Q: What does r2SCAN on PBEsol geometries give for randomly placed Al atoms on Ru sites in Ru in P63/mmc (12.0 per 100 lattice sites)?
A: The g(E_F), electronic density of states per atom at the Fermi level is 0.81 states/(eV atom).

Q: What does rev-vdW-DF2 on r2SCAN+rVV10 geometries give for one Mo adatom on free-standing graphene with an isolated C vacancy at a biaxial tensile strain of 6% (remark: not checked against measurements; leaving the opening costs more)?
A: The trans-sheet penetration energy barrier measured from the as-landed position is 1.82 eV.

Q: What does scalar-relativistic MP2 give for an isolated pair of neutral Ga and Ag atoms (lowest electronic state found, relative to the separate atoms) (remark: not checked against measurements)?
A: The two-body interaction energy at 1.3 Å separation is 39.43 eV, the two-body interaction energy at 1.4 Å separation is 24.15 eV, the two-body interaction energy at 1.5 Å separation is 14.45 eV, the two-body interaction energy at 1.6 Å separation is 8.250 eV, the two-body interaction energy at 1.8 Å separation is 1.712 eV and the two-body interaction energy at 2 Å separation is -0.922 eV.

Task: estimate the RPBE//rev-vdW-DF2 result for IrI3* → IrI2* + I* on Al/Ir-terminated IrAl(110) (remark: this method puts whole depositions too far uphill).
Answer: ΔE of reaction with adsorbates at infinite separation -0.54 eV